Computed values

Formula; System; Theory; Remark; Shortest Nb-Nb internuclear distance in the cluster [Å]; Shortest distance to a surface O atom [Å]; Σq_Bader over the cluster atoms [e]; Total Hirshfeld spin moment of the cluster [μB]; Binding energy of the cluster to the surface, relative to the free cluster in the same frozen geometry (positive if bound) [eV]
Nb5 adsorbed on clean wurtzite ZnO(10-10); energetically best arrangement flat on the substrate; r²SCAN+rVV10; the flat form isn't level; 2.38; 1.95; 2.48; 2.3; 12.34